First-principles data

[r²SCAN+SOC] K₂AcSbS₄ (P2/m): volume per atom = 28.7 Å³ per atom
[r2SCAN] VRuCoSi₃ (R3m), at 6 GPa: lowest zone-center optical phonon frequency (negative if imaginary) = 163.2 cm^-1
[r²SCAN+rVV10] Ca3NP (P63/mmc): ΔHf = -1.14 eV per atom
[r2SCAN] AlB₃N₄ (P-4m2), -1.5% uniaxial strain along [110]: lattice parameter a = 2.657 angstrom, c = 7.788 angstrom, crystallographic density Dx = 3.488 g cm⁻³, nearest-neighbor distance averaged over all atoms = 1.622 angstrom, shortest N–neighbor distance in the first coordination shell = 1.594 angstrom, longest N–X distance (X = first-shell neighbor) = 1.602 angstrom
[PET-OMAD-S (machine-learned potential)] Cd₄Te₃S (P-43m): ΔE_mix vs. F-43m CdTe and F-43m CdS = 24.67 meV/atom
[PBEsol] MgIn₃ (Fmmm): volume per atom = 23.9 Å³ per atom
[HSE03] Cu₅AuGa₂ (I4/mmm) (remark: doubtful: the cell and its end members may not have kept one structure): ΔE_mix vs. Pm-3m Cu₃Ga and Pm-3m Au₃Ga = -8.092 meV/atom
[PBEsol] InNi2Ga (P4/mmm): electron-phonon resistivity at 300 K = 10.3 μΩ-cm